r2SCAN meta-GGA run on triclinic CrV3Se6 (30-2) surface [No. 2], top layer CrV3Se6, then CrV3Se6 finished: surface energy = 0.67 J/m²
r2SCAN meta-GGA run on tetragonal HgBeSe2 (102) surface [No. 122], top layer Se, then Hg2Be2Se2 finished: surface energy = 0.32 J/m²
r2SCAN meta-GGA run on matlockite-type barium chlorofluoride (001) surface [No. 129], top layer Cl, then Ba finished: surface energy = 0.24 J/m²
r2SCAN meta-GGA run on orthorhombic SrMg4Ga2 (131) surface [No. 65], top layer Ga, then 2 Mg finished: surface energy = 0.75 J/m²